Simulation summary

Compound, Space group, Theory, "Relative change in magnetic moment per unit volumetric strain, (dM/M)/(dV/V)", Bulk modulus [GPa]
CrPdAu6, P4/mmm, r2SCAN, 0.30, 149